## AlLa3O (Pm-3m), substitutional S impurity at the O site, 1 of 8 replaced
HSE06 hybrid DFT results
remark: doubtful: it includes the strain energy of another functional's geometry
ΔE_sub: 2.9 eV

## Ga4Pt6La (P-6m2), substitutional Hg impurity at the Ga site (9-fold site), 1 of 12 replaced
MACE-MPA-0 (machine-learned potential) results
ΔE_sub: 2.4 eV

## 4Hb-TaS2 (P63/mmc), substitutional Mg impurity at the Ta site (site 1 of 2), 1 of 12 replaced
DFT-LDA results
remark: doubtful: it includes the strain energy of another functional's geometry
ΔE_sub: 1.2 eV

## Zn4AgCa (F-43m), substitutional Sr impurity at the Ca site, 1 of 4 replaced
r2SCAN+SOC results
ΔE_sub: 0.5 eV

## G-phase Al12Mn, substitutional Bi impurity at the Mn site, 1 of 4 replaced
r2SCAN meta-GGA results
ΔE_sub: 5.2 eV

## α-quartz SiO2 (P3221), Be substituting for Si, 1 in 9
HSE06 hybrid DFT results
ΔE_sub: 6.9 eV

## B2 AlRh (Pm-3m), substitutional Co impurity at the Rh site, 1 of 16 replaced
r2SCAN meta-GGA results
ΔE_sub: 1.4 eV

## AlIn3As4 (Amm2), substitutional Ga impurity at the In site (site 1 of 2), 1 of 12 replaced
PET-MAD-S 1.6 (machine-learned potential) results
ΔE_sub: -0.1 eV